InSnSeBr (Pmn2₁)
functional: r²SCAN, averaged at 300 K
mean hole effective mass m_h*: 0.40 m0

Rb₂PdH₄ (I4/mmm)
functional: r²SCAN+rVV10
magnetic moment: 0.00 μB per atom

Li₂PdP (F4̄3m)
functional: isotropic Eliashberg theory in r²SCAN
isotropic Eliashberg T_c: 6.2 K

cubic indium germanate
functional: r2SCAN meta-GGA
electron effective mass m*: 0.23 m0